r2SCAN+D3(BJ) run on ordered Cd0.375Hg0.625O in P1, at 4 GPa finished: lattice constant a = 6.010 Å, lattice constant b = 6.041 Å, lattice constant c = 6.688 Å, density = 10.87 g/cm³, mean distance to the nearest neighbour = 2.124 Å, shortest distance from Cd to its first shell of neighbours = 2.267 Å
HSE06 run on TaW6Al in P4/mmm finished: theoretical band gap = 0.00 eV
WC run on Ag2Al4CoPt in P4mm finished: net moment = 0.07 μB per atom
HSE06 run on BGaN2 in P3m1, biaxially strained by +2% in the (0001) plane finished: theoretical smallest direct gap = 4.792 eV, hole mass (harmonic mean over directions) = 0.672 m_e
PBEsol run on CsCl-type MoTa finished: density of states within about 0.2 eV of the Fermi level = 0.593 states/eV per atom, mean Fermi velocity = 8.002 10⁵ m/s
PET-OMat-S (machine-learned potential) run on BeMnSe2 in I-42d (remark: not the ground state; without LO-TO splitting) finished: top optical phonon = 472 cm⁻¹
HSE06 run on Ba3CaO8Rh2 in P-3m1 finished: net moment = 0.14 μB per atom
r2SCAN run on CdNi6Ta in P4/mmm, biaxially strained by -1% in the (001) plane finished: density of states within about 0.2 eV of the Fermi level = 0.805 states/eV per atom, energy relative to the unstrained cell = 2.069 meV/atom, mean in-plane stress, positive in tension = -2.515 GPa
TASK run on CaHfSe3 in Amm2 finished: onset of strong absorption (10 per μm) = 2.304 eV, reflectance at 589 nm = 27.44 %, refractive index at 589 nm = 3.174, extinction coefficient at 589 nm = 0.274, refractive index at 193 nm = 1.769, extinction coefficient at 193 nm = 1.127
optB88-vdW run on beta-SSn, +2% equibiaxial strain in (010), other strain components zero finished: hole mass (harmonic mean over directions) = 0.163 m_e, energy relative to the unstrained cell = 7.543 meV/atom, mean in-plane stress, positive in tension = 2.239 GPa [expt.: unstrained SSn (orthorhombic, Pnma): hole mass 0.95 m_e (density-of-states)]
r2SCAN run on In8As3Sb5 in C222, -1.6% uniaxial strain along [100] (remark: doubtful) finished: energy relative to the unstrained cell = 1.680 meV/atom
r2SCAN run on AlInLi2SSe3 in P1 finished: mean electron mass = 0.32 electron masses
HSEsol run on Zr3Bi2As in Cmcm finished: volume = 22.4 Å³ per atom
MS2 run on GeSb3 in R-3m finished: energy of formation = 0.08 eV per atom
HSE06 run on N2ScSn in P4/mmm (remark: doubtful: it includes the strain energy of another functional's geometry) finished: energy of formation = -0.60 eV per atom
BLYP run on CrHf2N4Nb in C2/m finished: density of states within about 0.2 eV of the Fermi level = 0.426 states/eV per atom, spin polarisation near the Fermi level = 18.80 %, largest spin moment on one atom = 2.203 μB
WC run on CuO8SiZn5 in Immm finished: net moment = 0.00 μB per atom
evGW0@r2SCAN run on In7GaSe4S4 in P3m1, +3% biaxial strain in the (0001) plane, other dimensions held finished: theoretical smallest direct gap = 1.129 eV
r2SCAN run on Mo2Ni in I4/mcm, biaxially strained by +1.6% in the (001) plane finished: lattice constant a = 6.017 Å, lattice constant c = 4.709 Å, density = 9.764 g/cm³, mean distance to the nearest neighbour = 2.499 Å, shortest distance from Mo to its first shell of neighbours = 2.571 Å, longest distance from Mo to its first shell of neighbours = 2.585 Å
LAK run on As2Mg in Cmce finished: theoretical band gap = 0.44 eV
r2SCAN run on La2PPt8 in Amm2 finished: longest distance from P to its first shell of neighbours = 2.442 Å
PET-OMAD-S (machine-learned potential) run on HfZr2Zn3 in I4/mmm, I4/mmm order with 67% unlike pairs finished: transverse speed of sound in a polycrystal = 2.049 km/s, elastic Debye temperature = 263.4 K
PBEsol run on MnPdSb4 in P2/m, magnetic moments in a 90° spiral (remark: doubtful) finished: energy relative to the parallel start = 13.01 meV per Mn atom
HSE06 run on C3Y4 in I-43d, at 3 GPa finished: theoretical band gap = 1.04 eV